First-principles data

1. Ir(CH2CHCH2)(a) → Ir(CH2CHCH)(a) + H(a) on the Ir(111) facet: harmonic transition-state theory on optB88-vdW//rev-vdW-DF2 (remark: the same calculation in rev-vdW-DF2 missed its lab check on barriers) lg(k_fwd/s⁻¹) at 200 °C 3.0, lg(k_fwd/s⁻¹) at 300 °C 4.6, lg(k_fwd/s⁻¹) at 400 °C 5.7, log10 of the reverse reaction rate per site in s⁻¹ at unit coverages and 300 °C 7.2
2. reaction Ru(C2H5)Cp(CO)2* + H* → Ru(C2H5)(CO)2* + CpH* on Ru(0001): harmonic transition-state theory on rev-vdW-DF2 (remark: this method missed its lab check on barriers; only an estimate, as no saddle converged) log10 of the forward rate coefficient in s⁻¹ per surface site at 200 °C, for unit coverages of the reactants 4.8, log10 of the forward rate coefficient in s⁻¹ per surface site at 300 °C, for unit coverages of the reactants 6.5, log10 of the forward rate coefficient in s⁻¹ per surface site at 400 °C, for unit coverages of the reactants 7.8, log10 of the reverse reaction rate per site in s⁻¹ at unit coverages and 300 °C 0.5
3. OSiO(a) → SiO(a) + O(a) on CoAl(110)-Al/Co: harmonic transition-state theory on rev-vdW-DF2 (remark: this method missed its lab check on barriers) lg(k_fwd/s⁻¹) at 200 °C 8.2, lg(k_fwd/s⁻¹) at 300 °C 9.0, lg(k_fwd/s⁻¹) at 400 °C 9.6, log10 of the reverse reaction rate per site in s⁻¹ at unit coverages and 300 °C 10.2
4. splitting of CH3C(C)CH2* into CH2CC* and CH3* on the RuAl(100) surface with aluminum as the outermost layer: harmonic transition-state theory on r2SCAN+rVV10//rev-vdW-DF2 (remark: the same calculation in rev-vdW-DF2 missed its lab check on barriers; a stray imaginary mode, so a lower structure may lie near) lg(k_fwd/s⁻¹) at 200 °C -1.5, lg(k_fwd/s⁻¹) at 300 °C 1.1, lg(k_fwd/s⁻¹) at 400 °C 2.9, log10 of the reverse reaction rate per site in s⁻¹ at unit coverages and 300 °C 4.3
5. surface reaction Al(N(CH3)2)F2(ads) → Al(N(CH3)2)F(ads) + F(ads) on NiAl(110) with Al/Ni termination: harmonic transition-state theory on RPBE//rev-vdW-DF2 lg(k_fwd/s⁻¹) at 200 °C 6.7, lg(k_fwd/s⁻¹) at 300 °C 7.9, lg(k_fwd/s⁻¹) at 400 °C 8.7, log10 of the reverse reaction rate per site in s⁻¹ at unit coverages and 300 °C 12.1, log10 of the reaction probability per gas-surface collision at 300 °C -1.1
6. W(CH3)Br(a) → W(CH3)(a) + Br(a) on the W(110) facet: harmonic transition-state theory on rev-vdW-DF2 (remark: this method missed its lab check on barriers) lg(k_fwd/s⁻¹) at 200 °C 7.6, lg(k_fwd/s⁻¹) at 300 °C 8.5, lg(k_fwd/s⁻¹) at 400 °C 9.1, log10 of the reverse reaction rate per site in s⁻¹ at unit coverages and 300 °C 10.0
7. reaction Ti(N(CH3)2)4* + H* → Ti(N(CH3)2)3* + HN(CH3)2* on Si-terminated C54-TiSi2(111): harmonic transition-state theory on RPBE//rev-vdW-DF2 (remark: a lower path, on which other bonds change too, may exist; the barrier may be far too high, as the path may not begin at the reactant's lowest pose; only an estimate, as no saddle converged) log10 of the forward rate coefficient in s⁻¹ per surface site at 200 °C, for unit coverages of the reactants 7.4, log10 of the forward rate coefficient in s⁻¹ per surface site at 300 °C, for unit coverages of the reactants 8.8, log10 of the forward rate coefficient in s⁻¹ per surface site at 400 °C, for unit coverages of the reactants 9.8, log10 of the reverse reaction rate per site in s⁻¹ at unit coverages and 300 °C 5.1
8. bond-breaking step MoOCl4* → MoCl4* + oxygen adatom on molybdenum (110) with a preadsorbed C2H5 density of 3.6 nm⁻², slab cell with a surface area of 1.12 nm²: harmonic transition-state theory on r2SCAN+rVV10//rev-vdW-DF2 (remark: the same calculation in rev-vdW-DF2 missed its lab check on clean surfaces' barriers; the layer rearranges into a higher form than its reference, and a lower one may exist; an adsorbed state may be short-lived; it may split as it lands; the barrier may be too high, as the path starts above the reactants' lowest state; may be too fast, as any rise to the separated fragments isn't counted) lg(k_fwd/s⁻¹) at 200 °C 8.1, lg(k_fwd/s⁻¹) at 300 °C 8.9, lg(k_fwd/s⁻¹) at 400 °C 9.5
9. the reaction AlH(CH3)* → Al(CH3)* + H* on Al/Ir-terminated IrAl(110): harmonic transition-state theory on r2SCAN+rVV10//rev-vdW-DF2 (remark: the same calculation in rev-vdW-DF2 missed its lab check on barriers; a bond is so stretched that an adsorbate may be little more than its pieces) lg(k_fwd/s⁻¹) at 200 °C 11.8, lg(k_fwd/s⁻¹) at 300 °C 12.0, lg(k_fwd/s⁻¹) at 400 °C 12.2
10. reaction Sc(acac)* → Sc* + acac* on Sc/Si-terminated ScSi(010) (axes c < a < b), acac: acetylacetonate: harmonic transition-state theory on RPBE//rev-vdW-DF2 (remark: the program warned about an electronic state) lg(k_fwd/s⁻¹) at 200 °C -12.6, lg(k_fwd/s⁻¹) at 300 °C -8.0, lg(k_fwd/s⁻¹) at 400 °C -4.7, log10 of the reverse reaction rate per site in s⁻¹ at unit coverages and 300 °C 13.1
11. reaction between surface-bound H2 and F that leaves HF and H adsorbed on a PtSi(011) surface terminated by silicon (axis lengths b < a < c): harmonic transition-state theory on RPBE//rev-vdW-DF2 log10 of the forward rate coefficient in s⁻¹ per surface site at 200 °C, for unit coverages of the reactants -8.6, log10 of the forward rate coefficient in s⁻¹ per surface site at 300 °C, for unit coverages of the reactants -5.5, log10 of the forward rate coefficient in s⁻¹ per surface site at 400 °C, for unit coverages of the reactants -3.3, log10 of the reverse reaction rate per site in s⁻¹ at unit coverages and 300 °C 5.1
12. CH3C(CH2)N(a) → CH2C(CH2)N(a) + H(a) on the Al-terminated (001) face of θ-CuAl2: harmonic transition-state theory on RPBE//rev-vdW-DF2 (remark: the surface itself rearranges) lg(k_fwd/s⁻¹) at 200 °C 2.1, lg(k_fwd/s⁻¹) at 300 °C 3.9, lg(k_fwd/s⁻¹) at 400 °C 5.2, log10 of the reverse reaction rate per site in s⁻¹ at unit coverages and 300 °C 2.8
13. the reaction Ti(CH3CH(CH3)O)3* → Ti(CH3CH(CH3)O)2* + CH3CH(CH3)O* on N/Ti-terminated TiN(100): harmonic transition-state theory on r2SCAN+rVV10//rev-vdW-DF2 (remark: the same calculation in rev-vdW-DF2 missed its lab check on barriers) lg(k_fwd/s⁻¹) at 200 °C -1.8, lg(k_fwd/s⁻¹) at 300 °C 0.5, lg(k_fwd/s⁻¹) at 400 °C 2.1, log10 of the reverse reaction rate per site in s⁻¹ at unit coverages and 300 °C 6.7
14. the reaction AlH3(N(CH3)3)* → AlH3* + N(CH3)3* on Al/Sc-terminated Al3Sc(111): harmonic transition-state theory on optB88-vdW//rev-vdW-DF2 (remark: the same calculation in rev-vdW-DF2 missed its lab check on barriers; it probably has a faster way to split) lg(k_fwd/s⁻¹) at 200 °C 7.3, lg(k_fwd/s⁻¹) at 300 °C 8.4, lg(k_fwd/s⁻¹) at 400 °C 9.2, log10 of the reverse reaction rate per site in s⁻¹ at unit coverages and 300 °C 7.4, log10 of the reaction probability per gas-surface collision at 300 °C 0.0
15. the reaction RhCl(CO)2* → Rh(CO)2* + Cl* on Rh(111) precovered with 6.0 NH per nm², 1.01 nm² cell: harmonic transition-state theory on RPBE//rev-vdW-DF2 (remark: the layer rearranges into a higher form than its reference, and a lower one may exist; the barrier may be too high, as the path starts above the reactants' lowest state; the saddle has no imaginary mode on a rigid slab; may be too fast, as any rise to the separated fragments isn't counted) lg(k_fwd/s⁻¹) at 200 °C 7.8, lg(k_fwd/s⁻¹) at 300 °C 8.8, lg(k_fwd/s⁻¹) at 400 °C 9.5
16. the reaction CHC* + O* → C2* + OH* on Pt(111): harmonic transition-state theory on optB88-vdW//rev-vdW-DF2 (remark: the same calculation in rev-vdW-DF2 missed its lab check on barriers) log10 of the forward rate coefficient in s⁻¹ per surface site at 200 °C, for unit coverages of the reactants -1.5, log10 of the forward rate coefficient in s⁻¹ per surface site at 300 °C, for unit coverages of the reactants 1.0, log10 of the forward rate coefficient in s⁻¹ per surface site at 400 °C, for unit coverages of the reactants 2.9, log10 of the reverse reaction rate per site in s⁻¹ at unit coverages and 300 °C 8.5